DFT results

MS0 gives the point defect V(Te)[0] (site 2 of 8) in triclinic WTiMo2Te8 (space group P1) (24-atom supercell, referenced to the pure elements) (remark: doubtful: it includes the strain energy of another functional's geometry) an energy of formation of 1.42 eV.
PBEsol predicts that the point defect La(i)[0] in monoclinic La2Pt3Zn2 (space group P21/m) (28-atom supercell, referenced to the pure elements) has an energy of formation of 2.70 eV.
HSE06 predicts that the point defect V(Al)[0] (site 1 of 2) in rhombohedral InAlO3 (space group R3) (40-atom supercell, referenced to the pure elements) (remark: doubtful: it includes the strain energy of another functional's geometry) has an energy of formation of 13.41 eV.
optB88-vdW predicts that a neutral Zr interstitial in Zr4GaGeC2 (space group P-6m2) (32-atom cell, from the pure elements) (remark: doubtful: it includes the strain energy of another functional's geometry) has an energy of formation of 1.42 eV.
rVV10 predicts that the point defect V(F)[0] (site 6 of 6) in triclinic AuSb2F12 (space group P-1) (30-atom supercell, referenced to the pure elements) has an energy of formation of 2.59 eV.
HSE06 gives the point defect Ir(Zr)[0] in tetragonal ZrIr2Pd (space group P4/mmm) (32-atom supercell, referenced to the pure elements) (remark: doubtful: it includes the strain energy of another functional's geometry) an energy of formation of 5.41 eV.
PET-OMAD-S (machine-learned potential) predicts that the point defect V(Zr)[0] in hexagonal HfZrPd4In2 (space group P-6m2) (32-atom supercell, referenced to the pure elements) has an energy of formation of 3.24 eV.
HSE06 gives the point defect V(O)[0] (site 2 of 2) in trigonal Zr2O (space group P-31m) (in the zirconium-rich limit, using a cell of 27 atoms) (remark: doubtful: it includes the strain energy of another functional's geometry) an energy of formation of -0.20 eV.
r²SCAN gives the point defect Rh(i)[0] in trigonal Rh2Al3 (space group P-3m1) (in the aluminum-rich limit, using a cell of 30 atoms) an energy of formation of -0.86 eV.
HSE06 predicts that the point defect Sn(i)[0] in monoclinic PbCdSn2Se4 (space group Pm) (32-atom supercell, referenced to the pure elements) (remark: doubtful: it includes the strain energy of another functional's geometry) has an energy of formation of 1.29 eV.
HSE06 predicts that the point defect V(In)[0] in trigonal CoPdAu2In (space group P3m1) (30-atom supercell, referenced to the pure elements) (remark: doubtful: it includes the strain energy of another functional's geometry) has an energy of formation of 2.13 eV.
r²SCAN gives a neutral Fe-on-Ga antisite in FeCo5Ga2 (space group I4/mmm) (32-atom cell, from the pure elements) an energy of formation of -0.29 eV.
optB88-vdW predicts that the point defect Si(i)[0] in FeB-type hafnium monosilicide (in the silicon-rich limit, using a cell of 32 atoms) (remark: doubtful: it includes the strain energy of another functional's geometry) has an energy of formation of 4.96 eV.
PBEsol predicts that a neutral La-on-Zn antisite in La4CuZn (space group P4/mmm) (24-atom cell, from the pure elements) has an energy of formation of 1.20 eV.
HSE06 gives the point defect V(C)[0] in cubic Cs2MgFeC6N6 (space group Fm-3m) (32-atom supercell, referenced to the pure elements) (remark: doubtful: it includes the strain energy of another functional's geometry) an energy of formation of 3.37 eV.
SG4 predicts that the point defect Ga(Ti)[0] in tetragonal HfTiNi2Cu2Ga2 (space group P-4m2) (32-atom supercell, referenced to the pure elements) (remark: doubtful: it includes the strain energy of another functional's geometry) has an energy of formation of 1.30 eV.
SevenNet-0 (machine-learned potential) predicts that a neutral Li interstitial in Mg2CdHgTe4 (space group Amm2) (32-atom cell, from the pure elements) has an energy of formation of -0.90 eV.
HSE06 predicts that the point defect V(Sr)[0] (14-fold site) in triclinic Sr3Ga8 (space group P-1) (in the gallium-rich limit, using a cell of 44 atoms) (remark: doubtful: it includes the strain energy of another functional's geometry) has an energy of formation of 1.29 eV.
N12 gives the point defect V(Ge)[0] in monoclinic SnGeSi2O8 (space group P2/m) (48-atom supercell, referenced to the pure elements) (remark: doubtful: it includes the strain energy of another functional's geometry) an energy of formation of 11.64 eV.
PBEsol predicts that the point defect V(Sc)[0] in tetragonal ScTi2Ru3 (space group P4/mmm) (54-atom supercell, referenced to the pure elements) (remark: doubtful) has an energy of formation of 4.34 eV.
PBEsol gives the point defect V(Mg)[0] (next to 3 S and 1 Se) in rhombohedral Mg2Cd2S3Se (space group R3m) (32-atom supercell, referenced to the pure elements) (remark: doubtful) an energy of formation of 5.38 eV.
BEEF-vdW predicts that the point defect V(Pb)[0] in tetragonal MgPb2S2Se (space group I4/mmm) (30-atom supercell, referenced to the pure elements) (remark: doubtful: it includes the strain energy of another functional's geometry) has an energy of formation of 2.28 eV.
SevenNet-0 (machine-learned potential) predicts that the point defect As(Sb)[0] in orthorhombic In3GaAs3Sb (space group Pmm2) (32-atom supercell, referenced to the pure elements) has an energy of formation of -0.29 eV.
SevenNet-l3i5 (machine-learned potential) gives the point defect Al(Ru)[0] in tetragonal MoRu4Al3 (space group P4/mmm) (32-atom supercell, referenced to the pure elements) an energy of formation of 0.18 eV.
r²SCAN gives the point defect O(i)[0] in pinchite (Hg5O4Cl2) (44-atom supercell, referenced to the pure elements) an energy of formation of 1.46 eV.
MACE-MPA-0+D3(BJ) (machine-learned potential) gives the point defect V(Y)[0] (site 1 of 2) in monoclinic YScN2 (space group C2/m) (32-atom supercell, referenced to the pure elements) an energy of formation of 7.93 eV.
PBEsol gives the point defect V(Rh)[0] in triclinic CrRh2Se4 (space group P-1) (28-atom supercell, referenced to the pure elements) an energy of formation of 0.30 eV.
PBEsol predicts that the point defect V(Sn)[0] in tetragonal Mn2AgSnSe4 (space group I-42m) (32-atom supercell, referenced to the pure elements) (remark: doubtful: a reported test of magnetic order or of stability may not show what is said of it) has an energy of formation of 0.55 eV.
MS0 predicts that a neutral N interstitial in VSiSb (space group P4/nmm) (24-atom cell, from the pure elements) (remark: doubtful: it includes the strain energy of another functional's geometry) has an energy of formation of 2.06 eV.
MACE-MPA-0 (machine-learned potential) gives the point defect Pd(Sn)[0] in tetragonal Pd2AuSn (space group P4/mmm) (32-atom supercell, referenced to the pure elements) an energy of formation of 0.86 eV.
r²SCAN predicts that the point defect V(Se)[0] (4-fold site) in monoclinic Cs2Li2ThSe4 (space group C2/m) (27-atom supercell, referenced to the pure elements) has an energy of formation of 5.03 eV.
r2SCAN+rVV10 gives the point defect V(Ni)[0] (site 2 of 4) in tetragonal Ni9Zn2Sb (space group P4/mmm) (48-atom supercell, referenced to the pure elements) (remark: doubtful: it includes the strain energy of another functional's geometry) an energy of formation of 1.59 eV.